* tantalum mononitride (TaN) in #187, Sb impurity, rich limits set by the pure elements or spontaneous vacancies, ignoring other compounds: RPBE on r2SCAN geometries (remark: the same calculation in r2SCAN missed its lab check) equilibrium activation energy Q for diffusion via Ta vacancies in the Ta-rich limit, measured from its lowest-energy site 6.09 eV, equilibrium activation energy for diffusion by the Ta vacancy mechanism, relative to its most stable site (N-rich limit) 4.20 eV